Relaxed structures from a DFT study of the etch step (*Cl)2(*O)2AlCl → the surface without it + AlCl3(g) (AlCl3 leaving; once the site has reacted with 3 HCl) on bare α-Al2O3(1-102)

They can include metastable forms, forms that only their symmetry keeps from distorting, and reference structures, such as a clean host or a free molecule. Many lattices were held, and may come from another functional. Learned potentials proposed many of the starting structures, and made any amorphous part.

A slab (60 Al, 1 Cl, 1 H and 90 O atoms), relaxed in r2SCAN+rVV10 with the first 50 atoms held:
152
Lattice="10.7983 0 0 0.6738 11.2722 0 0 0 22.5" pbc="T T F"
O 1.942 0.214 6
O 6.597 0.615 6
O 8.556 2.468 6
O 2.412 2.869 6
O 4.371 4.723 6
O 9.026 5.123 6
O 10.985 6.977 6
O 4.841 7.378 6
O 6.8 9.231 6
O 0.657 9.632 6
Al 8.32 0.701 6.405
Al 1.066 1.7 6.405
Al 4.136 2.955 6.405
Al 7.68 3.955 6.405
Al 10.75 5.21 6.405
Al 3.495 6.209 6.405
Al 6.565 7.464 6.405
Al 10.109 8.464 6.405
Al 2.38 9.719 6.405
Al 5.924 10.718 6.405
O 10.227 0.906 6.92
O 4.373 1.151 6.92
O 6.042 3.16 6.92
O 10.987 3.405 6.92
O 1.858 5.415 6.92
O 6.802 5.66 6.92
O 8.472 7.669 6.92
O 2.617 7.914 6.92
O 4.287 9.924 6.92
O 9.231 10.169 6.92
Al 2.884 0.315 7.686
Al 6.163 1.457 7.686
Al 9.498 2.569 7.686
Al 1.979 3.712 7.686
Al 5.314 4.824 7.686
Al 8.592 5.966 7.686
Al 1.129 7.078 7.686
Al 4.408 8.221 7.686
Al 7.743 9.333 7.686
Al 11.021 10.475 7.686
O 7.975 1.323 8.135
O 1.775 1.754 8.135
O 3.791 3.577 8.135
O 8.389 4.008 8.135
O 10.404 5.831 8.135
O 4.204 6.263 8.135
O 6.22 8.086 8.135
O 10.818 8.517 8.135
O 2.035 10.34 8.135
O 6.633 10.772 8.135
O 5.484 1.726 9.411
O 10.098 2.151 9.412
O 1.303 3.977 9.414
O 5.909 4.408 9.41
O 7.916 6.233 9.41
O 1.724 6.66 9.412
O 3.729 8.485 9.411
O 8.338 8.915 9.411
O 10.346 10.743 9.412
O 4.149 11.171 9.41
Al 8.591 0.929 9.804
Al 1.111 2.051 9.807
Al 4.406 3.183 9.806
Al 7.719 4.304 9.804
Al 11.023 5.435 9.803
Al 3.534 6.558 9.803
Al 6.837 7.689 9.802
Al 10.148 8.816 9.801
Al 2.66 9.95 9.801
Al 5.955 11.072 9.803
O 7.091 0.096 10.493
O 1.239 0.346 10.508
O 2.911 2.346 10.508
O 7.851 2.598 10.492
O 9.527 4.604 10.494
O 3.659 4.853 10.496
O 5.338 6.858 10.495
O 10.277 7.109 10.495
O 1.157 9.117 10.497
O 6.09 9.36 10.49
Al 3.033 0.65 11.22
Al 6.347 1.77 11.183
Al 9.665 2.897 11.184
Al 2.161 4.019 11.196
Al 5.468 5.149 11.186
Al 8.778 6.274 11.184
Al 1.285 7.404 11.183
Al 4.597 8.524 11.181
Al 7.889 9.661 11.181
Al 11.212 10.785 11.186
O 4.842 0.544 11.581
O 9.457 0.968 11.575
O 0.675 2.787 11.59
O 5.271 3.23 11.573
O 7.28 5.051 11.576
O 1.086 5.48 11.579
O 3.091 7.311 11.584
O 7.697 7.732 11.575
O 9.707 9.561 11.574
O 3.523 9.985 11.565
O 6.964 1.385 12.842
O 8.987 3.195 12.848
O 7.21 9.953 12.844
O 2.367 0.886 12.936
O 2.786 3.621 12.856
O 4.798 5.454 12.853
O 9.395 5.883 12.852
O 0.612 7.708 12.85
O 5.197 8.137 12.858
O 1.045 10.395 12.864
Al 5.421 0.129 13.31
Al 8.752 1.265 13.281
Al 1.305 2.348 13.329
Al 4.595 3.498 13.303
Al 7.872 4.633 13.304
Al 0.405 5.741 13.305
Al 3.694 6.894 13.308
Al 7.012 7.999 13.298
Al 10.283 9.112 13.281
Al 2.883 10.284 13.267
O 9.555 10.807 14.032
O 10.571 1.532 14.067
O 4.743 1.808 14.054
O 6.386 3.809 14.07
O 0.53 4.047 14.067
O 2.195 6.066 14.067
O 7.144 6.3 14.068
O 8.808 8.307 14.059
O 2.944 8.593 14.104
O 4.595 10.548 14.08
Al 11.353 11.014 14.522
Al 6.612 1.995 14.587
Al 9.7 3.25 14.577
Al 2.43 4.252 14.586
Al 5.506 5.503 14.586
Al 9.041 6.501 14.581
Al 1.314 7.76 14.575
Al 4.872 8.764 14.6
Al 7.92 10.007 14.568
Al 3.235 1.058 14.885
O 6.396 0.222 14.951
O 8.347 2.079 14.973
O 2.183 2.494 14.985
O 4.155 4.341 14.981
O 8.817 4.734 14.981
O 10.766 6.599 14.983
O 4.624 6.995 14.985
O 6.595 8.832 14.981
O 11.229 9.256 14.99
O 2.297 11.115 15.102
H 2.496 10.596 15.894
Cl 3.824 0.555 16.931

A slab (60 Al, 2 Cl, 2 H and 90 O atoms), relaxed in r2SCAN+rVV10 with the first 50 atoms held:
154
Lattice="10.7983 0 0 0.6738 11.2722 0 0 0 25" pbc="T T F"
O 1.942 0.214 6
O 6.597 0.615 6
O 8.556 2.468 6
O 2.412 2.869 6
O 4.371 4.723 6
O 9.026 5.123 6
O 10.985 6.977 6
O 4.841 7.378 6
O 6.8 9.231 6
O 0.657 9.632 6
Al 8.32 0.701 6.405
Al 1.066 1.7 6.405
Al 4.136 2.955 6.405
Al 7.68 3.955 6.405
Al 10.75 5.21 6.405
Al 3.495 6.209 6.405
Al 6.565 7.464 6.405
Al 10.109 8.464 6.405
Al 2.38 9.719 6.405
Al 5.924 10.718 6.405
O 10.227 0.906 6.92
O 4.373 1.151 6.92
O 6.042 3.16 6.92
O 10.987 3.405 6.92
O 1.858 5.415 6.92
O 6.802 5.66 6.92
O 8.472 7.669 6.92
O 2.617 7.914 6.92
O 4.287 9.924 6.92
O 9.231 10.169 6.92
Al 2.884 0.315 7.686
Al 6.163 1.457 7.686
Al 9.498 2.569 7.686
Al 1.979 3.712 7.686
Al 5.314 4.824 7.686
Al 8.592 5.966 7.686
Al 1.129 7.078 7.686
Al 4.408 8.221 7.686
Al 7.743 9.333 7.686
Al 11.021 10.475 7.686
O 7.975 1.323 8.135
O 1.775 1.754 8.135
O 3.791 3.577 8.135
O 8.389 4.008 8.135
O 10.404 5.831 8.135
O 4.204 6.263 8.135
O 6.22 8.086 8.135
O 10.818 8.517 8.135
O 2.035 10.34 8.135
O 6.633 10.772 8.135
O 5.49 1.72 9.404
O 10.094 2.152 9.414
O 1.3 3.978 9.414
O 5.911 4.405 9.408
O 7.914 6.238 9.415
O 1.725 6.66 9.41
O 3.732 8.488 9.413
O 8.337 8.918 9.414
O 10.347 10.742 9.413
O 4.147 11.169 9.407
Al 8.601 0.924 9.802
Al 1.108 2.05 9.804
Al 4.411 3.175 9.794
Al 7.72 4.306 9.805
Al 11.02 5.441 9.806
Al 3.536 6.566 9.808
Al 6.829 7.698 9.807
Al 10.151 8.822 9.805
Al 2.657 9.945 9.807
Al 5.951 11.065 9.793
O 7.098 0.095 10.5
O 1.232 0.346 10.496
O 2.914 2.35 10.499
O 7.85 2.595 10.501
O 9.52 4.605 10.498
O 3.669 4.848 10.5
O 5.338 6.852 10.493
O 10.278 7.113 10.496
O 1.156 9.116 10.498
O 6.088 9.366 10.498
Al 3.018 0.636 11.204
Al 6.365 1.743 11.177
Al 9.661 2.895 11.188
Al 2.158 4.021 11.184
Al 5.462 5.158 11.182
Al 8.773 6.297 11.18
Al 1.298 7.41 11.187
Al 4.586 8.534 11.208
Al 7.895 9.656 11.194
Al 11.218 10.784 11.201
O 4.843 0.547 11.547
O 9.456 0.97 11.583
O 0.673 2.787 11.588
O 5.297 3.212 11.55
O 7.269 5.056 11.582
O 1.087 5.479 11.574
O 3.096 7.301 11.579
O 7.686 7.748 11.585
O 9.708 9.565 11.584
O 3.522 9.996 11.591
O 9.394 5.889 12.842
O 2.401 0.924 12.879
O 6.954 1.329 12.891
O 8.963 3.191 12.85
O 2.798 3.636 12.853
O 4.768 5.386 12.894
O 0.63 7.696 12.857
O 5.184 8.107 12.851
O 7.205 9.988 12.867
O 1.029 10.396 12.871
Al 5.355 0.113 13.24
Al 4.586 3.457 13.2
Al 8.782 1.236 13.308
Al 1.289 2.299 13.311
Al 7.903 4.657 13.287
Al 0.406 5.784 13.289
Al 3.728 6.976 13.34
Al 6.926 8.018 13.308
Al 10.338 9.14 13.295
Al 2.9 10.299 13.373
O 4.774 1.813 14.01
O 0.506 4.065 14.034
O 7.166 6.313 14.043
O 8.829 8.311 14.038
O 10.547 1.551 14.08
O 6.356 3.844 14.093
O 2.223 6.049 14.079
O 2.953 8.553 14.097
O 4.656 10.589 14.142
O 9.549 10.816 14.081
Al 2.317 4.265 14.524
Al 5.583 5.529 14.536
Al 7.989 9.922 14.542
Al 6.602 2.063 14.553
Al 9.69 3.253 14.573
Al 9.056 6.523 14.571
Al 1.342 7.775 14.616
Al 0.678 11.006 14.602
Al 3.123 0.989 14.912
O 8.312 2.094 14.98
O 2.174 2.524 14.963
O 8.81 4.745 14.97
O 10.779 6.595 14.978
O 4.663 6.925 14.987
Al 4.807 8.777 15.035
O 6.621 8.838 14.99
O 11.218 9.245 14.986
O 2.374 11.132 15.011
O 6.429 0.198 15.105
O 4.106 4.302 15.115
H 5.778 0.094 15.832
H 4.23 3.591 15.778
Cl 4.273 1.399 16.836
Cl 4.163 9.219 17.036

A slab (60 Al, 2 Cl, 2 H and 90 O atoms), relaxed in r2SCAN+rVV10 with the first 50 atoms held:
154
Lattice="10.7983 0 0 0.6738 11.2722 0 0 0 25" pbc="T T F"
O 1.942 0.214 6
O 6.597 0.615 6
O 8.556 2.468 6
O 2.412 2.869 6
O 4.371 4.723 6
O 9.026 5.123 6
O 10.985 6.977 6
O 4.841 7.378 6
O 6.8 9.231 6
O 0.657 9.632 6
Al 8.32 0.701 6.405
Al 1.066 1.7 6.405
Al 4.136 2.955 6.405
Al 7.68 3.955 6.405
Al 10.75 5.21 6.405
Al 3.495 6.209 6.405
Al 6.565 7.464 6.405
Al 10.109 8.464 6.405
Al 2.38 9.719 6.405
Al 5.924 10.718 6.405
O 10.227 0.906 6.92
O 4.373 1.151 6.92
O 6.042 3.16 6.92
O 10.987 3.405 6.92
O 1.858 5.415 6.92
O 6.802 5.66 6.92
O 8.472 7.669 6.92
O 2.617 7.914 6.92
O 4.287 9.924 6.92
O 9.231 10.169 6.92
Al 2.884 0.315 7.686
Al 6.163 1.457 7.686
Al 9.498 2.569 7.686
Al 1.979 3.712 7.686
Al 5.314 4.824 7.686
Al 8.592 5.966 7.686
Al 1.129 7.078 7.686
Al 4.408 8.221 7.686
Al 7.743 9.333 7.686
Al 11.021 10.475 7.686
O 7.975 1.323 8.135
O 1.775 1.754 8.135
O 3.791 3.577 8.135
O 8.389 4.008 8.135
O 10.404 5.831 8.135
O 4.204 6.263 8.135
O 6.22 8.086 8.135
O 10.818 8.517 8.135
O 2.035 10.34 8.135
O 6.633 10.772 8.135
O 5.49 1.718 9.411
O 10.093 2.151 9.416
O 1.302 3.975 9.41
O 5.912 4.406 9.408
O 7.916 6.24 9.408
O 1.728 6.66 9.408
O 3.731 8.487 9.411
O 8.332 8.923 9.414
O 10.339 10.744 9.413
O 4.152 11.172 9.41
Al 8.594 0.929 9.807
Al 1.11 2.045 9.807
Al 4.41 3.169 9.796
Al 7.722 4.295 9.806
Al 11.027 5.432 9.8
Al 3.537 6.561 9.804
Al 6.834 7.702 9.801
Al 10.145 8.828 9.801
Al 2.656 9.95 9.811
Al 5.951 11.082 9.801
O 7.091 0.106 10.518
O 1.225 0.338 10.477
O 2.916 2.345 10.496
O 7.847 2.591 10.515
O 9.526 4.601 10.492
O 3.665 4.846 10.505
O 5.34 6.861 10.493
O 10.279 7.112 10.486
O 1.15 9.117 10.496
O 6.088 9.374 10.505
Al 3.012 0.633 11.214
Al 6.362 1.744 11.223
Al 9.686 2.89 11.189
Al 2.153 3.994 11.191
Al 5.47 5.16 11.166
Al 8.777 6.287 11.156
Al 1.295 7.411 11.165
Al 4.583 8.547 11.195
Al 7.882 9.673 11.199
Al 11.225 10.789 11.206
O 4.837 0.576 11.596
O 9.451 0.968 11.592
O 0.689 2.781 11.592
O 5.291 3.22 11.552
O 7.277 5.065 11.563
O 1.093 5.474 11.566
O 3.097 7.304 11.573
O 7.696 7.744 11.57
O 9.698 9.564 11.577
O 3.519 9.99 11.581
O 8.986 3.19 12.842
O 9.388 5.889 12.83
O 0.619 7.688 12.831
O 2.357 0.889 12.855
O 2.802 3.596 12.869
O 4.77 5.417 12.87
O 5.215 8.076 12.852
O 7.199 9.988 12.876
O 1.019 10.387 12.88
O 6.922 1.359 12.958
Al 4.622 3.508 13.208
Al 5.314 0.168 13.329
Al 8.75 1.266 13.298
Al 7.91 4.653 13.269
Al 0.391 5.769 13.263
Al 3.696 6.912 13.296
Al 7.012 7.981 13.282
Al 10.32 9.115 13.259
Al 1.386 2.269 13.378
Al 2.948 10.403 13.412
O 6.397 3.878 13.996
O 0.54 4.064 14.021
O 2.211 6.077 14.044
O 8.815 8.299 14.022
O 10.615 1.546 14.099
O 7.167 6.309 14.063
O 2.962 8.556 14.099
O 4.684 10.44 14.058
O 9.525 10.828 14.071
O 4.815 1.895 14.167
Al 2.345 4.338 14.508
Al 7.968 9.929 14.53
Al 9.74 3.248 14.555
Al 5.556 5.492 14.569
Al 9.056 6.499 14.575
Al 1.325 7.782 14.565
Al 4.876 8.731 14.59
Al 11.359 10.99 14.559
Al 6.666 2.167 14.716
O 8.402 2.074 14.969
O 4.118 4.241 15.035
O 8.836 4.729 14.957
O 10.784 6.584 14.96
O 4.642 6.941 14.992
O 6.617 8.814 15.007
O 11.158 9.213 14.958
O 6.407 0.179 15.137
O 2.231 10.955 15.112
O 2.214 2.648 15.15
H 2.07 0.332 15.613
Al 3.9 2.431 15.661
H 5.751 0.015 15.838
Cl 5.983 2.867 16.8
Cl 3.667 0.76 17.062

A slab (60 Al, 3 Cl, 3 H and 90 O atoms), relaxed in r2SCAN+rVV10 with the first 50 atoms held:
156
Lattice="10.7983 0 0 0.6738 11.2722 0 0 0 25" pbc="T T F"
O 1.942 0.214 6
O 6.597 0.615 6
O 8.556 2.468 6
O 2.412 2.869 6
O 4.371 4.723 6
O 9.026 5.123 6
O 10.985 6.977 6
O 4.841 7.378 6
O 6.8 9.231 6
O 0.657 9.632 6
Al 8.32 0.701 6.405
Al 1.066 1.7 6.405
Al 4.136 2.955 6.405
Al 7.68 3.955 6.405
Al 10.75 5.21 6.405
Al 3.495 6.209 6.405
Al 6.565 7.464 6.405
Al 10.109 8.464 6.405
Al 2.38 9.719 6.405
Al 5.924 10.718 6.405
O 10.227 0.906 6.92
O 4.373 1.151 6.92
O 6.042 3.16 6.92
O 10.987 3.405 6.92
O 1.858 5.415 6.92
O 6.802 5.66 6.92
O 8.472 7.669 6.92
O 2.617 7.914 6.92
O 4.287 9.924 6.92
O 9.231 10.169 6.92
Al 2.884 0.315 7.686
Al 6.163 1.457 7.686
Al 9.498 2.569 7.686
Al 1.979 3.712 7.686
Al 5.314 4.824 7.686
Al 8.592 5.966 7.686
Al 1.129 7.078 7.686
Al 4.408 8.221 7.686
Al 7.743 9.333 7.686
Al 11.021 10.475 7.686
O 7.975 1.323 8.135
O 1.775 1.754 8.135
O 3.791 3.577 8.135
O 8.389 4.008 8.135
O 10.404 5.831 8.135
O 4.204 6.263 8.135
O 6.22 8.086 8.135
O 10.818 8.517 8.135
O 2.035 10.34 8.135
O 6.633 10.772 8.135
O 5.489 1.719 9.413
O 10.093 2.148 9.412
O 1.305 3.975 9.406
O 5.913 4.406 9.407
O 7.917 6.242 9.408
O 1.728 6.662 9.408
O 3.732 8.489 9.416
O 8.33 8.923 9.414
O 10.337 10.741 9.413
O 4.153 11.165 9.419
Al 8.597 0.933 9.806
Al 1.113 2.05 9.811
Al 4.401 3.173 9.798
Al 7.727 4.301 9.805
Al 11.031 5.427 9.8
Al 3.534 6.554 9.804
Al 6.834 7.699 9.801
Al 10.145 8.823 9.801
Al 2.653 9.951 9.807
Al 5.954 11.08 9.801
O 7.089 0.107 10.516
O 1.228 0.331 10.478
O 2.917 2.337 10.487
O 7.851 2.596 10.509
O 9.527 4.602 10.487
O 3.663 4.845 10.502
O 5.341 6.862 10.501
O 10.278 7.113 10.485
O 1.153 9.116 10.496
O 6.087 9.373 10.51
Al 3.014 0.643 11.217
Al 6.366 1.768 11.201
Al 9.695 2.893 11.189
Al 2.152 3.994 11.214
Al 5.473 5.15 11.167
Al 8.784 6.283 11.161
Al 1.288 7.404 11.171
Al 4.581 8.535 11.195
Al 7.884 9.672 11.196
Al 11.214 10.79 11.191
O 4.842 0.572 11.601
O 9.451 0.965 11.584
O 0.687 2.783 11.582
O 5.282 3.22 11.557
O 7.282 5.064 11.559
O 1.088 5.475 11.564
O 3.098 7.304 11.576
O 7.694 7.746 11.575
O 9.694 9.559 11.578
O 3.528 9.985 11.611
O 9.001 3.186 12.843
O 9.397 5.881 12.827
O 0.634 7.697 12.834
O 2.351 0.873 12.857
O 6.948 1.366 12.938
O 2.775 3.581 12.866
O 4.775 5.417 12.856
O 5.206 8.111 12.869
O 7.189 10 12.882
O 1.002 10.381 12.867
Al 4.542 3.516 13.21
Al 5.43 0.231 13.292
Al 8.782 1.275 13.3
Al 7.923 4.646 13.263
Al 0.421 5.74 13.285
Al 3.67 6.853 13.285
Al 7.01 7.973 13.282
Al 10.326 9.098 13.262
Al 2.836 10.383 13.346
Al 1.445 2.333 13.399
O 6.413 3.874 13.981
O 2.197 6.076 14.033
O 8.802 8.303 14.027
O 10.626 1.541 14.093
O 0.552 4.042 14.08
O 7.159 6.311 14.059
O 2.982 8.588 14.125
O 4.69 10.492 14.146
O 9.528 10.821 14.066
O 4.846 1.87 14.152
Al 7.976 9.918 14.538
Al 9.754 3.25 14.577
Al 5.558 5.45 14.56
Al 9.052 6.486 14.572
Al 1.328 7.751 14.596
Al 4.86 8.627 14.616
Al 11.342 10.992 14.563
Al 6.688 2.2 14.707
Al 2.249 4.41 14.921
O 10.762 6.594 14.939
O 8.414 2.072 14.972
O 4.145 4.196 14.989
O 8.823 4.723 14.952
O 4.625 6.887 14.981
O 6.588 8.823 15.009
O 11.183 9.217 14.956
H 4.497 10.985 14.986
O 6.446 0.18 15.124
O 2.265 2.529 15.135
O 2.236 11.018 15.101
H 1.878 0.638 15.336
Al 3.947 2.438 15.658
H 5.838 0.065 15.882
Cl 5.976 2.861 16.804
Cl 3.863 0.551 16.89
Cl 1.937 5 16.987

A slab (60 Al, 3 Cl, 3 H and 90 O atoms), relaxed in r2SCAN+rVV10 with the first 50 atoms held:
156
Lattice="10.7983 0 0 0.6738 11.2722 0 0 0 25" pbc="T T F"
O 1.942 0.214 6
O 6.597 0.615 6
O 8.556 2.468 6
O 2.412 2.869 6
O 4.371 4.723 6
O 9.026 5.123 6
O 10.985 6.977 6
O 4.841 7.378 6
O 6.8 9.231 6
O 0.657 9.632 6
Al 8.32 0.701 6.405
Al 1.066 1.7 6.405
Al 4.136 2.955 6.405
Al 7.68 3.955 6.405
Al 10.75 5.21 6.405
Al 3.495 6.209 6.405
Al 6.565 7.464 6.405
Al 10.109 8.464 6.405
Al 2.38 9.719 6.405
Al 5.924 10.718 6.405
O 10.227 0.906 6.92
O 4.373 1.151 6.92
O 6.042 3.16 6.92
O 10.987 3.405 6.92
O 1.858 5.415 6.92
O 6.802 5.66 6.92
O 8.472 7.669 6.92
O 2.617 7.914 6.92
O 4.287 9.924 6.92
O 9.231 10.169 6.92
Al 2.884 0.315 7.686
Al 6.163 1.457 7.686
Al 9.498 2.569 7.686
Al 1.979 3.712 7.686
Al 5.314 4.824 7.686
Al 8.592 5.966 7.686
Al 1.129 7.078 7.686
Al 4.408 8.221 7.686
Al 7.743 9.333 7.686
Al 11.021 10.475 7.686
O 7.975 1.323 8.135
O 1.775 1.754 8.135
O 3.791 3.577 8.135
O 8.389 4.008 8.135
O 10.404 5.831 8.135
O 4.204 6.263 8.135
O 6.22 8.086 8.135
O 10.818 8.517 8.135
O 2.035 10.34 8.135
O 6.633 10.772 8.135
O 5.491 1.724 9.409
O 10.091 2.151 9.42
O 1.301 3.975 9.411
O 5.912 4.407 9.409
O 7.917 6.236 9.41
O 1.727 6.661 9.408
O 3.732 8.488 9.409
O 8.336 8.92 9.413
O 10.34 10.744 9.415
O 4.149 11.171 9.405
Al 8.595 0.93 9.809
Al 1.109 2.051 9.808
Al 4.406 3.173 9.799
Al 7.723 4.295 9.806
Al 11.026 5.432 9.801
Al 3.536 6.561 9.803
Al 6.834 7.695 9.8
Al 10.152 8.827 9.802
Al 2.655 9.949 9.809
Al 5.951 11.079 9.797
O 7.095 0.105 10.516
O 1.224 0.341 10.476
O 2.914 2.348 10.501
O 7.846 2.592 10.52
O 9.525 4.599 10.495
O 3.662 4.849 10.505
O 5.34 6.859 10.492
O 10.278 7.111 10.487
O 1.152 9.118 10.497
O 6.094 9.368 10.501
Al 3.009 0.632 11.202
Al 6.354 1.756 11.214
Al 9.685 2.889 11.198
Al 2.152 4.003 11.203
Al 5.471 5.156 11.167
Al 8.781 6.278 11.165
Al 1.293 7.411 11.169
Al 4.583 8.546 11.188
Al 7.894 9.664 11.182
Al 11.226 10.793 11.21
O 4.841 0.551 11.555
O 9.449 0.969 11.6
O 0.686 2.787 11.598
O 5.278 3.226 11.561
O 7.277 5.058 11.571
O 1.085 5.477 11.566
O 3.099 7.31 11.569
O 7.701 7.736 11.571
O 9.704 9.564 11.58
O 3.521 9.993 11.58
O 2.36 0.897 12.847
O 9.393 5.874 12.837
O 0.62 7.697 12.831
O 5.22 8.085 12.846
O 8.986 3.179 12.857
O 2.775 3.637 12.89
O 4.778 5.428 12.868
O 7.217 9.973 12.864
O 1.025 10.398 12.885
O 6.906 1.35 12.959
Al 5.351 0.106 13.25
Al 4.577 3.545 13.227
Al 8.744 1.267 13.309
Al 7.902 4.635 13.281
Al 0.402 5.763 13.271
Al 3.694 6.915 13.289
Al 7.016 7.969 13.28
Al 10.332 9.117 13.264
Al 1.404 2.303 13.379
Al 2.948 10.411 13.412
O 4.75 1.817 13.982
O 6.38 3.844 14.012
O 2.206 6.098 14.013
O 8.82 8.294 14.025
O 10.619 1.553 14.123
O 0.552 4.042 14.072
O 7.163 6.297 14.065
O 2.968 8.579 14.101
O 4.699 10.455 14.053
O 9.528 10.828 14.08
H 3.846 1.679 14.368
Al 7.982 9.919 14.528
Al 9.735 3.238 14.583
Al 2.315 4.388 14.631
Al 5.547 5.497 14.572
Al 9.062 6.488 14.577
Al 1.335 7.775 14.57
Al 4.873 8.734 14.582
Al 11.375 10.995 14.572
Al 6.63 2.144 14.731
O 8.372 2.071 14.983
O 4.154 4.249 15.018
O 8.826 4.721 14.966
O 10.784 6.585 14.953
O 4.641 6.954 14.982
O 6.618 8.822 15.001
O 11.181 9.221 14.962
O 6.392 0.181 15.115
O 2.361 2.527 15.074
O 2.259 11.01 15.139
H 1.979 0.567 15.455
H 6.418 11.249 15.805
Al 3.51 2.987 16.378
Cl 5.836 2.715 16.819
Cl 2.2 4.732 17.013
Cl 3.098 1.423 17.8

A slab (60 Al, 3 Cl, 3 H and 90 O atoms), relaxed in r2SCAN+rVV10 with the first 50 atoms held:
156
Lattice="10.7983 0 0 0.6738 11.2722 0 0 0 27.5" pbc="T T F"
O 1.942 0.214 6
O 6.597 0.615 6
O 8.556 2.468 6
O 2.412 2.869 6
O 4.371 4.723 6
O 9.026 5.123 6
O 10.985 6.977 6
O 4.841 7.378 6
O 6.8 9.231 6
O 0.657 9.632 6
Al 8.32 0.701 6.405
Al 1.066 1.7 6.405
Al 4.136 2.955 6.405
Al 7.68 3.955 6.405
Al 10.75 5.21 6.405
Al 3.495 6.209 6.405
Al 6.565 7.464 6.405
Al 10.109 8.464 6.405
Al 2.38 9.719 6.405
Al 5.924 10.718 6.405
O 10.227 0.906 6.92
O 4.373 1.151 6.92
O 6.042 3.16 6.92
O 10.987 3.405 6.92
O 1.858 5.415 6.92
O 6.802 5.66 6.92
O 8.472 7.669 6.92
O 2.617 7.914 6.92
O 4.287 9.924 6.92
O 9.231 10.169 6.92
Al 2.884 0.315 7.686
Al 6.163 1.457 7.686
Al 9.498 2.569 7.686
Al 1.979 3.712 7.686
Al 5.314 4.824 7.686
Al 8.592 5.966 7.686
Al 1.129 7.078 7.686
Al 4.408 8.221 7.686
Al 7.743 9.333 7.686
Al 11.021 10.475 7.686
O 7.975 1.323 8.135
O 1.775 1.754 8.135
O 3.791 3.577 8.135
O 8.389 4.008 8.135
O 10.404 5.831 8.135
O 4.204 6.263 8.135
O 6.22 8.086 8.135
O 10.818 8.517 8.135
O 2.035 10.34 8.135
O 6.633 10.772 8.135
O 5.491 1.724 9.409
O 10.091 2.151 9.419
O 1.302 3.975 9.41
O 5.912 4.406 9.409
O 7.916 6.235 9.41
O 1.727 6.661 9.408
O 3.733 8.488 9.409
O 8.336 8.92 9.413
O 10.34 10.744 9.415
O 4.149 11.171 9.405
Al 8.595 0.93 9.808
Al 1.109 2.051 9.808
Al 4.406 3.173 9.799
Al 7.723 4.295 9.806
Al 11.026 5.431 9.8
Al 3.537 6.56 9.803
Al 6.834 7.694 9.8
Al 10.152 8.827 9.802
Al 2.655 9.949 9.808
Al 5.951 11.079 9.797
O 7.095 0.105 10.516
O 1.224 0.341 10.476
O 2.914 2.348 10.502
O 7.846 2.592 10.519
O 9.526 4.598 10.495
O 3.662 4.849 10.505
O 5.341 6.858 10.493
O 10.278 7.111 10.487
O 1.152 9.118 10.496
O 6.094 9.368 10.5
Al 3.008 0.632 11.203
Al 6.354 1.755 11.214
Al 9.685 2.888 11.198
Al 2.152 4.002 11.203
Al 5.471 5.156 11.167
Al 8.782 6.278 11.164
Al 1.294 7.41 11.168
Al 4.583 8.546 11.188
Al 7.894 9.664 11.182
Al 11.226 10.793 11.21
O 4.841 0.551 11.554
O 9.449 0.968 11.6
O 0.686 2.786 11.598
O 5.278 3.225 11.562
O 7.278 5.057 11.571
O 1.086 5.477 11.565
O 3.099 7.309 11.569
O 7.702 7.736 11.57
O 9.704 9.564 11.579
O 3.522 9.993 11.581
O 2.359 0.897 12.848
O 9.394 5.874 12.837
O 0.62 7.696 12.83
O 5.22 8.085 12.847
O 8.986 3.178 12.858
O 2.775 3.637 12.891
O 4.778 5.428 12.869
O 7.217 9.972 12.863
O 1.025 10.398 12.885
O 6.906 1.35 12.959
Al 5.351 0.106 13.25
Al 4.577 3.546 13.227
Al 8.743 1.267 13.308
Al 7.903 4.635 13.281
Al 0.404 5.763 13.271
Al 3.695 6.915 13.289
Al 7.016 7.968 13.278
Al 10.332 9.116 13.263
Al 1.403 2.303 13.379
Al 2.948 10.411 13.413
O 4.75 1.818 13.982
O 6.38 3.845 14.013
O 2.206 6.098 14.012
O 8.82 8.294 14.024
O 10.619 1.553 14.124
O 0.552 4.042 14.07
O 7.164 6.297 14.064
O 2.968 8.579 14.101
O 4.699 10.455 14.054
O 9.528 10.827 14.077
H 3.847 1.679 14.369
Al 7.982 9.919 14.526
Al 9.735 3.237 14.584
Al 2.314 4.388 14.631
Al 5.548 5.497 14.572
Al 9.063 6.488 14.577
Al 1.335 7.776 14.57
Al 4.874 8.734 14.583
Al 11.373 10.995 14.571
Al 6.629 2.144 14.731
O 8.372 2.07 14.984
O 4.153 4.25 15.018
O 8.827 4.721 14.967
O 10.785 6.585 14.953
O 4.642 6.954 14.983
O 6.619 8.822 15.002
O 11.18 9.221 14.962
O 6.393 0.18 15.114
O 2.361 2.527 15.077
O 2.257 11.011 15.14
H 1.975 0.571 15.451
H 6.419 11.248 15.804
Al 3.506 2.991 16.382
Cl 5.833 2.708 16.818
Cl 2.197 4.74 17.009
Cl 3.095 1.448 17.826
